First-principles data

Calculations on Li2MoO4 (Pmn21, #31) with PBE yield a formation energy of -2.17 eV per atom. Experimentally, Li2MoO4 (R-3) has a formation enthalpy of -363.36 kcal/mol (298 K).
With r2SCAN, we obtain for MgTl3 (Pm-3m, #221) a formation energy of 0.04 eV per atom.
With r2SCAN, we obtain for TiWC2 (R-3m) a density of 10.42 g/cm³, a cohesive energy of 7.47 eV/atom and a states at Fermi level of 0.29 per eV per atom.
Calculations on LuHf2N2 (R-3m, #166) with PBEsol yield a density of 13.03 g/cm³ and a states at Fermi level of 0.58 per eV per atom.
With r2SCAN, we obtain for Li2SrEuF6 (R32, #155) a formation energy of -3.73 eV per atom.
With HSE06, we obtain for BaYCuSe3 (Cmcm, #63) a computed least direct gap of 2.09 eV.
With r2SCAN+rVV10, we obtain for MnNiBe2 (P4/mmm, #123) a largest atomic moment of 3.20 μB, a magnetisation of 0.00 T, a size of the spin polarisation at Fermi level of 0.0 % and a lead of parallel spins over the best other order of -30.7 meV per magnetic atom.
Calculations on Zr2Ni3ZnGa2 (P-4m2, #115) with r2SCAN+rVV10 yield a formation energy of -0.49 eV per atom.
With HSE06, we obtain for BaAgP7 (P21, #4) a computed least direct gap of 2.38 eV.
With r2SCAN, we obtain for BiCrTeO6 (P312, #149) a computed least direct gap of 2.18 eV.
With r2SCANh, we obtain for Zn3GaAlSe6 (R3, #146) a computed band gap of 2.69 eV.
With r2SCAN, we obtain for CsCuMoSe4 (I-4) a density of 4.82 g/cm³, an energy above competing phases of -16 meV/atom and a cohesive energy of 3.67 eV/atom.